DFT results

According to DFT-HSE06, N on O's site next to interstitial Li in α-quartz SiO2 [P3221] (charge -1, spin 1/2, about C1 symmetry, nucleus: O with 2 Si at 1.60 to 1.74 Å and 1 Li at 1.85 Å, 1.74 Å from the atom with the most spin) (remark: this charge is never the stable one) has a ¹⁷O hyperfine coupling (A_xx + A_yy + A_zz)/3 of -174 MHz, a ¹⁷O dipolar hyperfine coupling T (A∥ = a_iso + 2T) of -13.7 MHz, an electric quadrupole interaction constant eQV_zz/h of O-17 of -4.81 MHz, a quadrupole asymmetry parameter of 0.45, a site spin magnetisation (Voronoi-cell integration) of 0.119 electrons and an atomic s spin population ρ_s (PAW sphere) of 0.018 electrons.
According to DFT-r2SCAN, a Ta–Ca defect pair (Ta_{Hf}–Ca_{Hf}) in monoclinic HfO2 [P21/c] (in its lowest form at each charge) (remark: the pair may not be bound; not checked against measurements) has a relaxation volume in charge state -3 with the Fermi level at the valence band maximum of 12.7 Å^3 and a relaxation volume (charge state -3, electron reservoir at the CBM) of 10.1 Å^3.